{"formula": "a Si dangling bond (backed by three Si) near the interface of Al2O3 on Si(001)", "case": "0.5 Å into the Si from interface 2, the lower (001) face of Si against Al2O3, total charge 0, reaction: Si-H + H2O → Si-OH + H2", "xc": "HSE06 + transition-state theory with a kT/h prefactor", "remark": "one path at one site in one model; not checked against measurements", "log10 of the ZPE-corrected reverse rate constant in s⁻¹ at 125 °C": -14.1, "log10 of the ZPE-corrected reverse rate constant in s⁻¹ at 400 °C": -2.8}
{"formula": "Ru2Al3", "sg": "I4/mmm", "case": "freestanding 0.71-nm-thick (001)-oriented thin film, 5 atomic layers, both faces Al-terminated and cut 1.26 Å above the next Ru layer, 300 K, current along [010]", "xc": "PBEsol on rescaled r²SCAN geometries", "remark": "not checked against measurements", "conductance per unit width in the ballistic limit (Fermi energy shifted by -0.2 eV) [G₀/nm]": 5.64, "conductance per unit width in the ballistic limit (Fermi energy shifted by -0.1 eV) [G₀/nm]": 4.91, "conductance per unit width in the ballistic limit (Fermi energy shifted by +0.1 eV) [G₀/nm]": 4.35, "conductance per unit width in the ballistic limit (Fermi energy shifted by +0.2 eV) [G₀/nm]": 4.13}
{"formula": "diamond (C)", "case": "N_{C}–V_{C} pair, net spin 2 μB at charge -1 and 1 μB at charge -2", "xc": "HISS + one-dimensional multiphonon theory with HSE06 coupling", "remark": "from an extrapolated curve; other routes probably dominate; such values missed their lab check badly, and real capture can be far faster", "electron trapping cross-section at 300 K, direct multiphonon mechanism, trap charge -1 before capture [cm²]": 3.9e-21}
{"formula": "rock-salt AlN co-doped with 4.17 at.% Ga and 4.17 at.% Gd (cation basis)", "case": "stress-free, one quasi-random Al44Ga2Gd2N48 cell", "xc": "r2SCAN meta-GGA", "remark": "the same calculation in r2SCAN+rVV10 missed its lab check", "ΔE relative to wurtzite [meV per formula unit]": 423.8}
{"formula": "tungstenite (WS2)", "sg": "P6_3/mmc", "case": "N_{S}–Nb_{W} pair, 2H polytype, at the measured lattice, charge 0, atom: W with 1 N at 2.00 Å and 5 S at 2.40 to 2.43 Å, 2.0 Å from the defect", "xc": "PBEsol ΔSCF on r²SCAN geometries", "remark": "such values missed their lab check, which had only other elements", "W 4f core-electron binding energy shift (ΔCEBE) relative to the pristine lattice [eV]": -0.16}
{"formula": "Ir", "sg": "Fm-3m", "case": "random distribution of Rh on the Ir sublattice, 25.0 per 100 lattice sites", "xc": "LDA on PBEsol geometries", "N(EF) [states/(eV atom)]": 0.92}
{"formula": "a-Ga-Zn-O (cation ratio Ga:Zn = 5:1)", "case": "Ga atom (neighbours O at 1.86, 1.87, 1.92 and 1.93 Å; H at 1.74 Å; nearest metal Ga at 2.89 Å; 1.74 Å from the defect) at an O vacancy holding one H (charge 0; as H on metal; the missing O was bonded to 2 Ga and 2 Zn; nearest metals Zn at 1.8 Å, Ga at 1.9 Å, Ga at 2.0 Å, Zn at 2.2 Å and Ga at 3.3 Å)", "xc": "r2SCAN meta-GGA", "remark": "a learned potential made the glass; it may ionize in a larger cell; this form is never the stable one in HSE06", "integrated s spin density within the atom's PAW sphere [electrons]": 0.011, "p spin population ρp inside the atom's PAW sphere [electrons]": 0.015, "on-site d spin population (PAW sphere) [electrons]": 0.005}
{"formula": "bare Ag(111)", "case": "ordered monolayer of the carboxylic acid C3H6O2 (R-COOH → RCOO* + ½ H2, R = ethyl), 5.56 molecules per nm², 2 per cell", "xc": "rev-vdW-DF2", "average number of molecule–surface bonds [per molecule]": 2.5, "mean molecule–substrate oxygen–silver bond distance [Å]": 2.30}
{"formula": "4H-SiC", "case": "Cl_{C}–Si_{C} pair, 4H polytype, charge +1, on the C site with 4 Si at 1.88 to 1.90 Å and the C site with 4 Si at 1.89 Å, atom: C with 4 Si at 1.82 to 1.91 Å, 3.1 Å from the defect", "xc": "HSE06 ΔSCF on r²SCAN geometries", "remark": "such values missed their lab check", "C 1s core-level shift relative to the same site in the perfect crystal [eV]": 0.77, "C 1s BE shift referenced to the mean over C sites in the pristine host [eV]": 0.74}
{"formula": "Ge(100)-2×1 with the dangling bond of every dimer atom saturated by one H", "case": "etch step (*Ge)2(*GeH)Ge• + C2F6(g) → (*Ge)2(*GeH)GeF + CF3(CF2)(g) (the dangling bond taking F from C2F6), 1.28 nm² cell", "xc": "r²SCAN+rVV10", "remark": "this method missed its lab check on barriers; semilocal DFT tends to lower or remove radicals' barriers", "E_act (adsorbed reactants → TS) [eV]": 1.32, "saddle-point energy relative to the separated-reactant asymptote [eV]": 1.07, "transition-state energy relative to the adsorbed products [eV]": 0.86, "effective activation energy Ea,eff (largest rise from any state to any subsequent state, desorption included) [eV]": 1.32}
{"formula": "amorphous InGaZnO4 of low density (4.75 g/cm³)", "case": "Ga atom (bonded to 5 O; 3.08 Å from the defect) at an O vacancy with one H 3.0 Å away (charge -1; as H on metal; the missing O was bonded to 2 In and 1 Zn; the metals nearest to the vacant site are In at 1.4 Å, In at 2.4 Å, Zn at 2.6 Å, Ga at 3.1 Å and In at 3.7 Å)", "xc": "HSE06 on r²SCAN geometries", "remark": "such values missed their lab check; a learned potential made the glass; metals trap two of the electrons, and in HSE06 such forms are almost never as stable as charge +1", "⁷¹Ga quadrupole coupling constant (C_Q) [MHz]": -17.7}
{"formula": "gas-phase ion-pair formation e⁻ + SiCl2(NEt2) → SiCl(NEt2)⁺ + Cl⁻ + e⁻", "xc": "CCSD(T)//ωB97X-D3(BJ)", "remark": "not checked against measurements", "0 K thermochemical limit for the reaction [eV]": 7.49}
{"formula": "reaction Me-amd* → CH3NC(CH3)NCH2* + H* on Ru(10-15) precovered with 23.6 B per nm²", "case": "1.35 nm² cell, Me-amd: N,N'-dimethylacetamidinate", "xc": "rev-vdW-DF2", "remark": "not checked against measurements; the surface itself rearranges; the layer rearranges into a higher form than its reference, and a lower one may exist; the search may have missed a lower arrangement of the layer", "reaction energy with each species adsorbed separately [eV]": -0.91}
{"formula": "rock-salt MgO", "case": "Co_{Mg}, net spin 2 μB at charge +1 and 3 μB at charge 0, in a metastable form at charge +1", "xc": "DD-r²SCAN", "remark": "a lower electronic state was found", "transition level ε(+/0) measured from the VBM [eV]": 1.97, "transition level ε(+/0) measured down from the CBM [eV]": 6.66}
{"formula": "hydroxylated monoclinic ZrO2(-111) surface (4.5 bridging OH/nm²)", "case": "surface Zr atom (bonded to 6 O, and to Cl of the adsorbate; 1.5 Å below the adsorbate-free surface's top heavy atom) beside intact adsorbed AlMe2Cl, coverage 0.75 per nm²", "xc": "r²SCAN ΔSCF on r²SCAN+rVV10 geometries", "remark": "its lab check passed, but had no case like this; partly dissociated, with a bond stretched by over 18%; a bond of the surface opens; less sure for a transition metal in a compound", "ΔBE(Zr 3d5/2) vs. the substrate peak [eV]": 0.13, "initial-state contribution to the Zr 3d5/2 core-level shift relative to the substrate peak [eV]": 0.08, "Zr 3d5/2 core-level shift from the substrate line (final-state part only) [eV]": 0.05}
{"formula": "wurtzite GaN", "sg": "P6_3mc", "case": "Sc_{Ga}–N_{i} pair, charge 0, spin 1/2, about C1 symmetry", "xc": "HSE06 hybrid DFT", "total net spin on gallium atoms [electrons]": 0.07, "total net spin on nitrogen atoms [electrons]": 0.94, "total net spin on scandium atoms [electrons]": -0.01}
{"formula": "monoclinic HfO2", "sg": "P21/c", "case": "C on O's site next to La on Hf's site, charge +2, spin 1/2, on the O site with 3 Hf at a mean 2.08 Å, about C1 symmetry, nucleus: Hf with 7 O at 2.04 to 2.26 Å and 1 C at 2.47 Å, 2.47 Å from the atom with the most spin", "xc": "HSE06 hybrid DFT", "remark": "the isotropic part lacks core polarization", "¹⁷⁷Hf Fermi contact hyperfine interaction [MHz]": -10.4, "dipolar ¹⁷⁷Hf hyperfine coupling constant T (A∥ = a_iso + 2T) [MHz]": 1.72}
{"formula": "amorphous In-Ga-Zn-O (In:Ga:Zn = 1:4:1)", "case": "O atom (bonded to 2 Ga and 1 Zn at 1.81 to 2.09 Å), defect-free, quenched sample 5", "xc": "HSE06 on r²SCAN geometries", "remark": "such values missed their lab check; a learned potential made the glass", "C_Q (e²qQ/h) of ¹⁷O [MHz]": 4.56}
{"formula": "short-circuited Mo(110)/HfO2(001)/Mo(110) capacitor with a polar Pca2_1 film", "case": "8 cation planes thick, bcc Mo strained to fit the film, abrupt single-domain model, polarization counted from cubic fluorite, with 1 O added for each outermost cation at its top interface, polarized toward the top interface, planes counted from the interface that the polarization points away from", "xc": "r²SCAN+rVV10", "remark": "not checked against measurements", "out-of-plane polar offset Δz(cation–anion) at cation plane 2 [Å]": 0.27, "out-of-plane polar offset Δz(cation–anion) at cation plane 3 [Å]": 0.29, "out-of-plane polar offset Δz(cation–anion) at cation plane 4 [Å]": 0.29, "out-of-plane polar offset Δz(cation–anion) at cation plane 5 [Å]": 0.29, "out-of-plane polar offset Δz(cation–anion) at cation plane 6 [Å]": 0.29, "out-of-plane polar offset Δz(cation–anion) at cation plane 7 [Å]": 0.29}
{"formula": "wurtzite AlN", "case": "C_{N}–Ti_{Al} pair, charge +1, spin 1/2, about C3v symmetry, nucleus: C with 1 Ti at 1.97 Å and 3 Al at 1.98 Å, part of the defect and with the most spin", "xc": "r²SCAN on HSE06 geometries", "remark": "in a test radical the isotropic part was over 25% off the all-electron value", "¹³C Fermi contact term a [MHz]": 82.9, "dipolar ¹³C hyperfine coupling constant T (A∥ = a_iso + 2T) [MHz]": 57.2}
{"formula": "α-cristobalite SiO2(101) with a single-silanol density of 4.9 nm⁻²", "case": "band of the torsion of OH bonded to Si (one mode per cell) at the reacting site before the step Hf-O-H* + GaMe3 → Hf-O-GaMe2* + CH4 (earlier: HfCl4 binds at O-H and loses Cl as HCl, then H2O replaces the grafted group's Cl with OH, releasing HCl (three times)), 1.6 nm² cell", "xc": "DFT (PBEsol)", "remark": "such values missed their lab check in r2SCAN+rVV10", "vibrational frequency in the harmonic approximation [cm⁻¹]": 870}
{"formula": "Al-terminated NiAl(100) surface with one Al atom at 2.9 Å depth replaced by Ta", "xc": "BEEF-vdW on rescaled rev-vdW-DF2 geometries", "remark": "the same calculation in rev-vdW-DF2 missed its lab check on pure metals", "ΔE_seg (this site minus the equivalent site at 5.7 Å depth) [eV]": -0.19}
{"formula": "cubic Y2O3", "sg": "Ia-3", "case": "N_{O}–Si_{Y} pair, in its lowest form at each charge", "xc": "DD-r²SCAN", "remark": "its two charges lie on unlike sites or axes; not checked against measurements", "transition level ε(0/2-) measured from the VBM [eV]": 5.75, "pressure coefficient of the (0/-2) charge transition level with respect to the valence band edge [meV/GPa]": 48, "pressure derivative of the (0/-2) level depth below the conduction-band minimum [meV/GPa]": -19}
{"formula": "Al2SiO5/GaN(0001) interface", "case": "N atom (bonded to 3 Ga at 1.90 to 1.92 Å and 1 Al at 2.06 Å; 3.3 Å from the defect's centre; 1.0 Å into the GaN from the interface at the N face (000-1) of GaN) at an N dangling bond (backed by three Ga) with S in place of the N (charge 0; 0.6 Å into the GaN from the interface at the N face (000-1) of GaN) in a stack", "xc": "PBEsol ΔSCF on HSE06 geometries", "remark": "atoms' shifts narrowly missed their lab check; one small model of the interface", "N 1s core-level shift relative to the same atom in the defect-free structure [eV]": -0.05, "initial-state contribution to the N 1s core-level shift relative to the same atom without the defect [eV]": -0.05, "final-state contribution to the N 1s core-level shift relative to the same atom without the defect [eV]": 0.00}
{"formula": "amorphous In-Ga-Zn-O (In:Ga:Zn = 1:3:2)", "case": "Ga atom (bonded to 4 O at 1.83 to 1.85 Å) (the higher in coupling of 2 such), defect-free, quenched sample 8", "xc": "r2SCAN meta-GGA", "remark": "such values missed their lab check; a learned potential made the glass", "⁷¹Ga quadrupole coupling constant (C_Q) [MHz]": 21.4, "asymmetry ηQ of the quadrupole coupling tensor": 0.42}
{"formula": "GaSb (F-43m) with 6.25% of the Sb atoms replaced by Se (1.1×10²¹ cm⁻³)", "case": "periodic array of neutral dopants, at the undoped r2SCAN+rVV10 lattice, no spin-orbit coupling", "xc": "LAK on r²SCAN geometries", "remark": "not checked against measurements; the Fermi level is uncertain; the sampled k-points may miss some valleys", "EF − E_CBM [eV]": 0.728}
{"formula": "amorphous In-Ga-Zn-O (In:Ga:Zn = 3:1:1)", "case": "O atom (neighbours Zn at 1.84 Å (which has 3 O), Zn at 1.89 Å (4 O), In at 2.07 Å (5 O); 2.65 Å from the defect) at an O vacancy (charge 0; the missing O was bonded to 3 In and 1 Zn; nearest metals In at 1.8 Å, In at 2.1 Å, Zn at 2.4 Å, In at 2.4 Å and Ga at 2.9 Å)", "xc": "LAK with a full core hole on r²SCAN geometries", "remark": "such values missed their lab check; a learned potential made the glass", "defect-induced shift of the same atom's O K-edge onset [eV]": -0.13, "O K-edge XANES centroid shift (same atom, with defect minus without) [eV]": 0.03}
{"formula": "diamond cubic Si", "sg": "Fd-3m", "case": "Al_{Si}–S_{Si} pair, in its lowest form at each charge", "xc": "HSE06 hybrid DFT", "defect level E(+1/0) − Ev, hydrostatic strain with ΔV/V₀ = -1.5% [eV]": 0.897, "defect level E(+1/0) − Ev, hydrostatic strain with ΔV/V₀ = +1.5% [eV]": 0.885, "charge transition level ε(+1/0) relative to the VBM at -2% biaxial strain in the (001) plane, most favorable defect orientation [eV]": 0.753, "charge transition level ε(+1/0) relative to the VBM at +2% biaxial strain in the (001) plane, most favorable defect orientation [eV]": 0.665, "defect level E(+1/0) − Ev in the most stable orientation, uniaxially stressed along [110] to -1% strain [eV]": 0.802, "defect level E(+1/0) − Ev in the most stable orientation, uniaxially stressed along [110] to +1% strain [eV]": 0.810}
{"formula": "gaseous ZrCpH", "case": "name: (cyclopentadienyl)hydridozirconium", "xc": "binary-encounter-Bethe (BEB) theory on G0W0 levels//ωB97X-D3(BJ)", "remark": "not checked against measurements", "σ_ion (total, electron impact, 50 eV) [Å²]": 18.3, "σ_ion (total, electron impact, 70 eV) [Å²]": 18.7, "σ_ion (total, electron impact, 100 eV) [Å²]": 17.7, "σ_ion (total, electron impact, 200 eV) [Å²]": 13.6, "σ_ion (total, electron impact, 500 eV) [Å²]": 7.84, "σ_ion (total, electron impact, 1000 eV) [Å²]": 4.71}
{"formula": "reaction MoCp2Cl2* → MoCpCl2* + (Cp)* on Mo(110) precovered with 6.8 Cl per nm²", "case": "1.75 nm² cell", "xc": "harmonic transition-state theory on RPBE//rev-vdW-DF2", "remark": "the path may rise further; any barrier to entering the layer is left out; only an estimate, as no saddle converged; may be too fast, as any rise to the separated fragments isn't counted", "log10(sr) at 300 °C, with sr the reactive sticking coefficient without blocking by the layer": -27.3}
{"formula": "an extra Ni atom in amorphous MgSiO3", "case": "mean over cells' lowest sites", "xc": "DD-PBE0 on r²SCAN geometries", "remark": "not checked against measurements; a learned potential made the glass", "transition level ε(2+/+) measured from the VBM [eV]": 4.25, "transition level ε(+/-) measured from the VBM [eV]": 5.75}
{"formula": "zinc-blende GaP", "case": "V_{Ga}–H_{i} pair, charge -1, spin 1/2, about Cs symmetry, nucleus: H with 1 P at 1.42 Å, part of the defect, 2.98 Å from the atom with the most spin", "xc": "DD-PBE0 on HSE06 geometries", "¹H isotropic hyperfine coupling constant [MHz]": 0.49, "electron–nuclear dipolar coupling A_dip of ¹H (A∥ = A_iso + 2A_dip) [MHz]": 2.08, "N↑ − N↓ in the atom's Voronoi cell [electrons]": 0.018}